Calculated properties

We ran r2SCAN+rVV10 on CsK2LiBaMg3F12 (Cmcm) and found that its formation energy is -3.64 eV/atom.

We ran an optimally tuned hybrid with spin-orbit coupling on SiOSe (Pnma) and found that its calculated band gap is 5.29 eV.

When Mg₂S₂Br₃ (P1̄) is calculated with r²SCAN, the bulk modulus is 11 GPa.

We ran GW (G₀W₀@HSE06) on AgTaO₃ (R3̄c) (start: HSE06) and found that its calculated band gap is 4.01 eV.

When CsCl-type CsBr (Pm-3m) is calculated with r2SCAN+rVV10, the volume is 38.7 Å³/atom.

When ScHf3N (Pmn21) is calculated with r²SCAN, the volume is 18.7 Å³/atom.

When TiTa₂Au (P4/nmm) is calculated with r²SCAN, the bulk modulus is 177 GPa.

We ran GGA-PBEsol on Nb7C6 (R-3) and found that its shear modulus is 175 GPa and its Young's modulus is 429 GPa.

When the (111) face of La₄NiCd (F4̄3m) (non-spin-polarized) is calculated with r²SCAN, the surface energy is 0.85 J/m2.

We ran r2SCAN+U on La4V3SiO16 (C2) and found that its formation energy is -3.17 eV/atom.

We ran r²SCAN on TlZn₈Co₁₅S₃₂ (R3̄m) and found that its bulk modulus is 111 GPa.

We ran r²SCAN on V₃Pd (P4/nmm) and found that its calculated band gap is 0.00 eV. When V3Pd (A15, Pm-3n) is measured, the band gap is 0 eV (a metal, no gap).

When MoSb₂O₈ (P2₁) is calculated with r²SCAN, the volume is 11.8 Å³/atom.

When MgNiInTaO₆ (R3) is calculated with r²SCAN (remark: the magnetic order is undecided), the largest atomic moment is 1.64 μB, the magnetisation is 0.21 T and the lead of parallel spins over the best other order is 0.0 meV per magnetic atom.

We ran r²SCAN on V₃Be₂Si (Cmcm) and found that its density is 4.81 g/cm³, its energy above competing phases is 137 meV/atom, its cohesive energy is 4.68 eV/atom and its states at Fermi level is 0.50 per eV per atom.

We ran r²SCAN on Cr₇C₅ (C2/m) and found that its volume is 10.0 Å³/atom.